Computed values

We ran LAK on r2SCAN geometries on an O atom (bonded to 2 In and 1 Ga at 1.84 to 2.11 Å) in low-density amorphous InGaZnO4 (5.24 g/cm³) (undefected host, quenched structure no. 5) (remark: such values missed their lab check; a learned potential made the glass) and found that its ¹⁷O QCC (C_Q) is 4.56 MHz.